DFT results

| formula | symmetry | case | functional | remark | substitution energy [eV] |
|---|---|---|---|---|---|
| tetragonal Ti2ZnSb3 | P-4m2, #115 | Au replacing Zn, substitution level 1/4 | MS-B86bl | doubtful: it includes the strain energy of another functional's geometry | -0.1 |